First-principles data

## Bi₂Te₃, neutral missing Te atom (site 3 of 3) in a sheet, 30-atom simulation cell, Bi-rich chemical potentials
r2SCAN results
formation energy: 1.13 eV

## Hg₃SSe₂ (No. 9), (010) surface, d_slab = 6.4 Å
HSEsol results
calculated band gap: 1.37 eV

## Mg₂CdZnS₄ (No. 8)
PBEsol results
formation energy: -1.06 eV/atom

## LaNi₄Au (No. 187), neutral missing Ni atom (6-fold site), 36-atom supercell, referenced to the pure elements
PET-OMat-S (machine-learned potential) results
formation energy: 0.91 eV